Simulation summary

compound	case	theory	remark	energy relative to the bulk rutile (P42/mnm) phase and free HF and H2O at 0 K [meV per cation]	relative energy of the corresponding bulk phase (bulk rutile, P42/mnm, taken as zero) [meV per cation]
freestanding anatase (I41/amd) TiO2 (101) slab with 4 cation layers	2×1 cell, with 2 × (O replaced by 2 F) on each face per 39 Å² cell	r2SCAN on r2SCAN+rVV10 geometries	not checked against measurements; these methods wrongly put other TiO2 phases below rutile	-221.9	-42.5